Crystal	Space group	Case	Method	Remark	Result
Ba2YC2O6F3	No. 60	S incorporated on the F sublattice, crystallographic site 8d, x/a = 0.09, y/b = 0.15, z/c = 0.58	HSE06	further charges may be stable	transition level (+3/+1) above Ev 1.01 eV; transition level (+3/+1) below Ec 6.35 eV; donor level (+1/0) above Ev 2.59 eV; donor level (+1/0) below Ec 4.77 eV; acceptor level (0/-1) above Ev 2.67 eV; acceptor level (0/-1) below Ec 4.69 eV
gallium aluminum phosphide (GaAlP2)	No. 160	P on the Ga site	HSE06	-	double donor level (+2/+1) above Ev 1.24 eV; double donor level (+2/+1) below Ec 1.02 eV; donor level (+1/0) above Ev 1.28 eV; donor level (+1/0) below Ec 0.98 eV; acceptor level (0/-1) above Ev 2.21 eV; acceptor level (0/-1) below Ec 0.05 eV
rhombohedral Al4C3	R-3m	P on C's site, site 3a at 0 0 0	r2SCAN with HSE06 band edges	-	donor level (+1/0) above Ev 2.09 eV; donor level (+1/0) below Ec 0.07 eV
Sr2P6O17	No. 4	Gd incorporated on the Sr sublattice, on the 2a site, fractional coordinates 0.19, 0, 0.38	HSE06	4f levels left out	transition level (+1/-1) above Ev 5.00 eV; transition level (+1/-1) below Ec 2.48 eV
SnAg2Se2S	No. 36	Sb incorporated on the Sn sublattice	DD-RSH-CAM	further charges may be stable	transition level (+1/-1) above Ev 0.54 eV; transition level (+1/-1) below Ec 0.53 eV
CdS (cadmium(II) sulfide)	No. 186	Cl incorporated on the S sublattice, 2b position, fractional coordinates 1/3, 2/3, 0.44	HSE06	-	donor level (+1/0) above Ev 2.16 eV; donor level (+1/0) below Ec 0.03 eV
CuAu-I ordered GaInAs2	-	complex of Si incorporated on the In sublattice and an In-site vacancy, ordered arrangement of the alloy atoms	HSE06	-	acceptor level (0/-1) above Ev 0.16 eV; acceptor level (0/-1) below Ec 0.46 eV; double acceptor level (-1/-2) above Ev 0.47 eV; double acceptor level (-1/-2) below Ec 0.16 eV
lanthanum copper tin selenide (La3CuSnSe7)	No. 173	Co incorporated on the Sn sublattice	DD-RSH-CAM	-	acceptor level (0/-1) above Ev 0.12 eV; acceptor level (0/-1) below Ec 2.31 eV; double acceptor level (-1/-2) above Ev 0.39 eV; double acceptor level (-1/-2) below Ec 2.05 eV
zinc-blende AlAs	F-43m	Te on As's site next to interstitial H	r²SCAN	Te_As–H_i(+2) is lower with its parts further apart	transition level (+2/0) above Ev 0.19 eV
SrMoO4 (strontium molybdate(VI))	No. 14	H in an interstitial position	DD-RSH-CAM	-	donor level (+1/0) above Ev 5.30 eV; donor level (+1/0) below Ec 2.41 eV; acceptor level (0/-1) above Ev 6.74 eV; acceptor level (0/-1) below Ec 0.97 eV
monoclinic HfO2	P21/c	C on O's site next to a vacancy of O	PBE0	C_O–v_O(+6) may not be converged	transition level (+6/+4) above Ev 2.74 eV
Zn2TeSe	No. 160	N incorporated on the Te sublattice	r2SCAN+rVV10 with HSE06 band edges	-	acceptor level (0/-1) above Ev 0.06 eV; acceptor level (0/-1) below Ec 1.48 eV